Computed values

formula	symmetry	theory	remark	result
ordered SnSe0.25S0.75	Pm	r2SCAN+rVV10 and r2SCAN	signs depend on the cell's orientation	d11 8.6 pC/N; d12 -1.8 pC/N; d13 -4.7 pC/N; d15 -1.7 pC/N; d24 0.9 pC/N; d26 4.1 pC/N
Be1 O4 Y2	Pnma	r2SCAN	-	position of the strongest infrared absorption band 317 cm^-1; integrated intensity of the strongest infrared absorption band 999 km/mol; summed IR intensity ΣI_IR 5763 km/mol; max. polar LO freq. 1091 cm^-1
Mo1 O6 Rh2	P4_2/mnm	HSE06 + SOC	-	600 K intrinsic carrier concentration 5.4e+17 cm⁻³; 900 K intrinsic carrier concentration 8.1e+18 cm⁻³
Ga2 Ge1 Mg1 N4	I-42m	r2SCAN	-	ε_inf 5.13; ionic permittivity 4.17; refractive index 2.27; birefringence Δn 0.033; below-bandgap Fresnel reflectance 0.150; electronic polarizability 12.8 Å³ per formula unit